Calculated properties

| Crystal | Symmetry | Theory | Formation energy [eV per atom] |
|---|---|---|---|
| BaHoFe4O7 | C2 | r2SCAN+U | -2.24 |
| Li$_3$VO$_4$·8H$_2$O | P1, #1 | r2SCAN+rVV10 | -1.45 |